RPBE ΔSCF on r²SCAN+rVV10 geometries run on clean (100) surface of TiN, surface Ti atom (bonded to 5 N, and to N of the adsorbate; level with the adsorbate-free surface's top heavy atom; one of 2 alike) beside intact adsorbed Hf(NMe2)4, areal coverage of 0.86 per square nanometer (remark: its lab check passed, but had no case like this; its calibration, in a metal, may not carry over) finished: Ti 2p3/2 core-level binding energy relative to EF (calibrated against one experimental peak) = 454.90 eV
PBEsol ΔSCF on r²SCAN geometries run on monoclinic ZrO2(010) between TiN(001) electrodes with 5.5 more O per nm², Ti atom (bonded to 3 O at 1.78 to 2.32 Å and 2 N at 1.94 to 2.05 Å; 1.7 Å from the defect's centre; 0.8 Å outside the electrode's outer plane) at a Ti vacancy (in the electrode's outer plane) in a stack (remark: atoms' shifts narrowly missed their lab check; one small model of the interface; includes a wider rearrangement of the stack; atoms move off their sites) finished: Ti 2p3/2 core-level binding energy referenced to EF and calibrated against one experimental peak = 456.62 eV, Ti 2p core-level shift relative to the mean binding energy inside the defect-free electrode = 1.13 eV, initial-state contribution to the Ti 2p core-level shift relative to the mean line position inside the electrode without the defect = 0.63 eV, final-state shift ΔE_final(Ti 2p) from the defect-free electrode-interior average = 0.50 eV
PBEsol ΔSCF on r²SCAN geometries run on monoclinic HfO₂(010) sandwiched between TiN(001) electrodes with an excess of 3.7 O atoms/nm², mean line of the regular Ti atoms inside the electrode in a stack (remark: one small model of the interface) finished: Ti 2p3/2 core-level binding energy referenced to EF and calibrated against one experimental peak = 455.43 eV
r²SCAN ΔSCF on r²SCAN+rVV10 geometries run on pristine C54 TiSi₂(001), surface Ti atom (bonded to 6 Si, and to O and C of the adsorbate; 0.1 Å above the adsorbate-free surface's top heavy atom) beside intact adsorbed CO, areal coverage of 0.64 per square nanometer (remark: its lab check passed, but had no case like this; the thin slab distorts; the surface is metastable, as it has a lower form; its calibration, in a metal, may not carry over) finished: Ti 2p3/2 core-level binding energy relative to EF (calibrated against one experimental peak) = 454.10 eV
PBEsol ΔSCF on r²SCAN+rVV10 geometries run on clean (100) surface of TiC, surface Ti atom (bonded to 5 C; 0.1 Å below the surface's top heavy atom; one of 13 alike) (remark: its lab check passed, but had no case like this; its calibration, in a metal, may not carry over) finished: Ti 2p3/2 core-level binding energy relative to EF (calibrated against one experimental peak) = 454.09 eV
r²SCAN ΔSCF on r²SCAN+rVV10 geometries run on pristine molybdenum (110) substrate, Ti atom (bonded to 4 N, and to Mo of the surface) of intact adsorbed Ti(NMe2)4, areal coverage of 0.89 per square nanometer (remark: its lab check passed, but had no case like this; its calibration, in a metal, may not carry over; less sure for a transition metal in a compound) finished: Ti 2p3/2 core-level binding energy relative to EF (calibrated against one experimental peak) = 454.79 eV
HSE06 ΔSCF on r²SCAN+rVV10 geometries run on clean rutile-TiO₂(110) slab, surface Ti atom (bonded to 6 O; 1.1 Å below the surface's top heavy atom; one of 6 alike) (remark: its calibration, in a metal, may not carry over; less sure for a transition metal in a compound) finished: titanium 2p3/2 ionisation energy referred to the vacuum level and calibrated against one measured line = 463.44 eV
r²SCAN ΔSCF on r²SCAN+rVV10 geometries run on clean (110) surface of NiAl, Ti atom (bonded to 4 Br, and to Ni of the surface) of intact adsorbed TiBr4, areal coverage of 1.08 per square nanometer (remark: its lab check passed, but had no case like this; its calibration, in a metal, may not carry over; less sure for a transition metal in a compound) finished: Ti 2p3/2 core-level binding energy relative to EF (calibrated against one experimental peak) = 455.02 eV
r²SCAN ΔSCF run on pair of (001) TiN electrodes separated by amorphous HfO₂ and amorphous SiO₂ (stack enriched in O by 1.7 atoms/nm²), added Ti atom (bonded to 5 O at 1.92 to 2.14 Å and 1 N at 2.00 Å; 2.1 Å into the amorphous HfO2 from the electrode's outer plane) at Ti on Hf's site (2.1 Å into the amorphous HfO2 from the electrode's outer plane) in a stack (remark: atoms' shifts narrowly missed their lab check; one small model of the interface; includes a wider rearrangement of the stack; a final state screened by an electron from the metal, up to 1 eV under the poorly screened one) finished: Ti 2p3/2 core-level binding energy referenced to EF and calibrated against one experimental peak = 455.98 eV, Ti 2p core-level shift relative to the mean binding energy inside the defect-free electrode = 0.86 eV
r²SCAN ΔSCF on r²SCAN+rVV10 geometries run on bare a-InGaZnO₄, Ti atom (bonded to 4 Cl, and to 2 O of the surface) of intact adsorbed TiCl4, areal coverage of 0.86 per square nanometer (remark: its lab check passed, but had no case like this; one small patch, and a learned potential made the glass; its calibration, in a metal, may not carry over; less sure, as electrons probably drifted into a level that the hole pulls down; less sure for a transition metal in a compound) finished: Ti 2p3/2 XPS peak position on a binding-energy scale zeroed at the adsorbate-free surface's vacuum level and calibrated with one measured line = 464.09 eV
r²SCAN ΔSCF run on TiN(111)–orthorhombic Hf₀.₅Zr₀.₅O₂–TiN(111) sandwich structure with its oxygen content raised by 5.6 atoms/nm², Ti atom (bonded to 6 N at 2.11 to 2.16 Å; 2.3 Å into the electrode from the electrode's outer plane that the polarization points towards) in a stack (remark: atoms' shifts narrowly missed their lab check; one small model of the interface; the oxide has a head-to-head domain wall) finished: Ti 2p3/2 core-level binding energy referenced to EF and calibrated against one experimental peak = 455.14 eV, Ti 2p core-level shift relative to the mean binding energy inside the electrode = -0.01 eV
PBEsol ΔSCF on r²SCAN+rVV10 geometries run on gaseous tetrakis(tert-butoxo)titanium (Ti(OtBu)4), Ti atom (bonded to 4 O), free gas-phase molecule (remark: its calibration, in a metal, may not carry over; less sure for a transition metal in a compound) finished: titanium 2p3/2 ionisation energy referred to the vacuum level and calibrated against one measured line = 461.84 eV